Simulation summary

the orthorhombic-I HfO2(001) surface (Pbca, #61) (15.1 Å thick film) was studied in HSE06 hybrid DFT, where its calculated band gap equals 4.85 eV. As measured, bulk HfO2 (monoclinic, P21/c) has a band gap of 5.7 eV.